Simulation summary

## N dangling bond (backed by three Ga) with added OH near the interface of Al2O3 on GaN(0001), interface 2 (Al2O3 on N-polar GaN(000-1)), 1.3 Å into the GaN
HSE06 results
remark: one site in one model; shallow levels aren't counted; a lower structure may be missing; its depth differs with its charge
q (E_VBM ≤ EF ≤ E_CBM, GaN): 0.00 e

## diamond cubic silicon, Fe–Au complex (Fe_i–Au_Si), charge 0, spin 3/2, about Cs symmetry, nucleus: Si with 4 Si at 2.34 to 2.40 Å and 1 Fe at 2.61 Å, 2.61 Å from the atom with the most spin
PBEsol on HSE06 geometries results
remark: another electronic state than HSE06's; not a gapped ground state in this method; the isotropic part lacks core polarization
isotropic part of the ²⁹Si hyperfine tensor: -6.15 MHz
²⁹Si anisotropic hyperfine parameter b (with A∥ = a + 2b): 1.30 MHz

## the gas-phase dissociative ionization e⁻ + LaH(OiPr)2 → LaH(OiPr)⁺ + OiPr + 2 e⁻
ωB97M-V//ωB97X-D3(BJ) results
remark: not checked against measurements
thermochemical threshold Eth(0 K): 9.91 eV

## decomposition of CH3CH2I* to CH2CH2I* + H* over Mo(110) in the presence of coadsorbed cyclopentadienyl (Cp) at 2.3 nm⁻², lateral cell area: 1.75 nm²
RPBE//rev-vdW-DF2 results
remark: the saddle is mainly another motion than the bond's breaking; further bonds break past the saddle
reaction barrier measured from the adsorbed reactant: 0.28 eV

## Ni(tmeda)Cl2 adsorbed on Al-terminated NiAl(100), tmeda: tetramethylethylenediamine
rev-vdW-DF2 results
remark: some starts fell apart, so it may be short-lived
longest intra-adsorbate Ni-Cl bond length: 2.64 angstrom

## TaN (tantalum nitride) (P-62m, hexagonal), bound Ar–vacancy pair, with the vacancy on the N site,, Ar coordination: 5 Ta + 4 N
r2SCAN results
remark: not checked against measurements; the small cell strains the interstitial, raising its energy
interstitial Ar–vacancy binding energy without zero-point correction (positive = attractive): 2.14 eV
vacancy trapping energy of interstitial argon with zero-point correction (positive when trapping is favorable): 2.16 eV

## clean GaAs(110), reaction AsH3(g) → AsH2* + H* (dissociative adsorption; AsH2 goes to the In atom and H to the As atom) at two bonded surface atoms (bare In and bare As), 1.35 nm² cell
r2SCAN+rVV10 results
remark: not checked against measurements
pre-reaction adsorption energy, negative when bound: -0.63 eV
reaction energy ΔE, separated reactants → product: -0.69 eV

## amorphous gallium-zinc oxide (1:1 Ga:Zn), Ga atom (bonded to 4 O; 3.16 Å from the defect) at an O vacancy holding one H (charge -1; as H on metal; the missing O was bonded to 2 Ga and 1 Zn; nearest metals Ga at 1.9 Å, Zn at 2.1 Å, Ga at 2.6 Å, Zn at 3.0 Å and Zn at 3.1 Å)
HSE06 on r2SCAN geometries results
remark: such values missed their lab check; a learned potential made the glass; metals trap two of the electrons
nuclear quadrupole coupling constant C_Q of ⁷¹Ga: 18.4 MHz

## clean MgO(100), band of the antisymmetric C-H stretch of CH3 bonded to Mg and Si (mixed with the antisymmetric C-H stretch of CH3 bonded to Si; 2 modes per cell) at the reacting site after the step SiMe3(NMe2) → SiMe3* + NMe2*, A_cell = 1.4 nm²
HSE06-D3(BJ) results
remark: the product may have lower forms
⟨d⟩ of the stretching bonds: 1.094 angstrom

## hydroxylated (001) surface of anatase TiO2 with 4.7 terminal OH groups per nm², surface Ti atom (bonded to 5 O, and to O of the adsorbate; 1.6 Å below the adsorbate-free surface's top heavy atom) beside intact adsorbed BuOH, 0.78 nm⁻² coverage
PBEsol ΔSCF on r2SCAN+rVV10 geometries results
remark: the real surface's full reconstruction is left out; less sure for a transition metal in a compound
binding energy offset of the titanium 2p3/2 photoemission peak from the substrate's own peak: 0.05 eV

## monoclinic hafnium oxide (P2_1/c, monoclinic), vacancy–Nb complex (v_O–Nb_Hf), charge +1, on the O site with 4 Hf at 2.14 to 2.25 Å, atom: Nb with 6 O at 1.93 to 2.25 Å, part of the defect
HSE06 ΔSCF on r2SCAN geometries results
remark: such values missed their lab check, which had only other elements
Nb 3d BE shift referenced to the niobium-on-hafnium defect with charge +1: -1.87 eV

## (111) face of bare aluminum, ordered monolayer of the sulfonic acid C4H10O3S (R-SO3H → RSO3* + ½ H2, R = butyl), 3.63 molecules/nm², 1 per cell
rev-vdW-DF2 results
remark: this kind of calculation missed its lab check
monolayer thickness (top atom of the uncoated surface to top atom of the molecules, excluding H): 7.0 angstrom

## gas-phase dissociation Zr(OMe)4(SMe2) → Zr(OMe)3(SMe2) + OCH3
B2GP-PLYP-D3(BJ)//ωB97X-D3(BJ) results
remark: not checked against measurements
bond cleavage energy at 0 K: 4.91 eV

## alpha-Al2O3 (R-3c), C on Al's site next to Hf on Al's site, charge +1, spin 1/2, about C3 symmetry, nucleus: Hf with 6 O at 1.99 to 2.08 Å, part of the defect, 3.09 Å from the atom with the most spin
DD-PBE0 on HSE06 geometries results
remark: this charge is never the stable one
Voronoi atomic spin population ρ: 0.003 electrons

## monoclinic ZrO2 (P21/c), Ti on Zr's site next to interstitial F, in its lowest form at each charge
DD-r2SCAN results
remark: not checked against measurements
(2-/1-) double acceptor level above the valence band: 4.22 eV
pressure dependence of the (-1/-2) level above EV, d(ET − EV)/dP: 27 meV/GPa
pressure coefficient of the energy separation from the (-1/-2) level up to the CBM: -25 meV/GPa

## amorphous indium gallium zinc oxide with an atomic ratio of In:Ga:Zn = 2:3:1, O atom (bonded to 1 In and 2 Ga; 2.79 Å from the defect) at an O vacancy holding two H (charge 0; as two H on metals; the missing O was bonded to 1 In, 2 Ga and 1 Zn; nearest metals Ga at 2.0 Å, Ga at 2.2 Å, In at 2.3 Å, Zn at 2.8 Å and Ga at 3.4 Å)
LAK on r2SCAN geometries results
remark: such values missed their lab check; a learned potential made the glass
¹⁷O C_Q: 5.70 MHz

## amorphous indium gallium zinc oxide with an atomic ratio of In:Ga:Zn = 1:1:4, O atom (bonded to 1 In, 1 Ga and 1 Zn; to 1 In, 1 Ga and 2 Zn without the defect; 3.20 Å from the defect) at interstitial H (charge -1; as a hydroxyl; nearest metals Zn at 2.3 Å, Zn at 2.5 Å, Zn at 2.5 Å, Zn at 2.6 Å and Ga at 2.9 Å)
r2SCAN results
remark: such values missed their lab check; a learned potential made the glass; it may ionize in a larger cell; metals trap two of the electrons, and in HSE06 such forms are almost never as stable as charge +1; includes a lasting rearrangement of the glass
¹⁷O C_Q: 4.65 MHz
EFG asymmetry parameter η: 0.51

## gas-phase ligand exchange AlH(CH3CH(CH3)O)(CH3) + SiH4 → AlH2(CH3CH(CH3)O) + SiH3CH3
PW6B95-D3(BJ)//ωB97X-D3(BJ) results
remark: not checked against measurements
activation enthalpy ΔH‡ at 298 K for the singlet pathway from isolated reactants: 96.6 kJ/mol

## amorphous InGaZnO4 with 6.9 OH groups/nm², surface O atom (bonded to Ga, and to Zr of the adsorbate; 0.1 Å above the adsorbate-free surface's top heavy atom) beside the adsorbed product of the step O-H* + O-Zr(NEtMe)3* → (O)2Zr(NEtMe)2* + HNEtMe (earlier: Zr(NEtMe)4 binds at O-H and loses NEtMe as HNEtMe), 0.86 nm⁻² coverage
r2SCAN ΔSCF on r2SCAN+rVV10 geometries results
remark: its lab check passed, but had no case like this; one small patch, and a learned potential made the glass; the surface is metastable, as it has a lower form; the product may have lower forms
EB(O 1s) (adsorbate-free surface E_vac = 0, calibrated to one experimental line): 535.04 eV
binding energy offset of the oxygen 1s photoemission peak from the substrate's own peak: 0.49 eV
initial-state contribution to the O 1s core-level shift relative to the substrate peak: 0.02 eV
final-state component of the O 1s CLS (referenced to the substrate line): 0.47 eV

## β-silicon nitride, C–C complex (C_N–C_N), most favourable atomic arrangement for each defect charge
DD-r2SCAN results
remark: the pair may not be bound; not checked against measurements
relaxation volume (charge state -2, electron reservoir at the VBM): 7.6 Å^3
V_rel (q = -2, EF = CBM): 3.1 Å^3
change in formation energy per unit tensile biaxial strain in the (001) plane for charge state -2 with the Fermi level at the valence band maximum: -133 meV/%
lowest slope of formation energy vs. tensile strain among defect orientations, uniaxial stress along [100], charge -2, Fermi level at the valence band maximum: -107 meV/%
max. dE_f/dε over orientations (uniaxial stress ∥ [100], tensile ε > 0, q = -2, EF = E_VBM): 85 meV/%

## CH3CH(CH3)NC(CH3)N(ads) → CH3CH(CH3)NCCH3(ads) + N(ads) on Al/Cu-terminated θ-CuAl2(101)
harmonic transition-state theory on r2SCAN+rVV10//rev-vdW-DF2 results
remark: the same calculation in rev-vdW-DF2 missed its lab check on barriers; the surface itself rearranges
log10 of the forward rate constant in s⁻¹ at 200 °C: -0.6
log10 of the forward rate constant in s⁻¹ at 300 °C: 1.5
log10 of the forward rate constant in s⁻¹ at 400 °C: 3.1

## diamond-cubic Ge (Fd-3m), vacancy of Ge next to interstitial H, net spin 1 μB at charge -2 and 0 μB at charge -3
HISS results
remark: such barriers missed their lab check, and real ones can be far lower
electron capture barrier Eb (classical, CCD, initial charge state q = -2): 0.01 eV

## C (Fd-3m), B on C's site next to S on C's site, in its lowest form at each charge
HSE06 results
relaxation volume (charge state -1, electron reservoir at the VBM): 10.1 Å^3
V_rel (q = -1, EF = CBM): 9.2 Å^3
min. slope of formation energy vs. (001) biaxial tensile strain across orientational variants of the defect, q = -1, EF = VBM: -822 meV/%
(dE_f/dε_∥)_max over orientations, (001) biaxial strain, tension positive, q = -1, EF = E_VBM: -371 meV/%
lowest slope of formation energy vs. tensile strain among defect orientations, uniaxial stress along [110], charge -1, Fermi level at the valence band maximum: -662 meV/%
max. dE_f/dε over orientations (uniaxial stress ∥ [110], tensile ε > 0, q = -1, EF = E_VBM): -152 meV/%

## a single Co adatom on monolayer h-BN under 1.5% of biaxial tension
transition-state theory on rev-vdW-DF2 with r2SCAN+rVV10's prefactor results
remark: the same calculation in r2SCAN+rVV10 missed its lab check on barriers; a closer site of lower spin may have been missed
hopping rate per path in the easiest direction at 25 °C: 2.6e+10 s⁻¹
hopping rate per path in the easiest direction at 100 °C: 7e+10 s⁻¹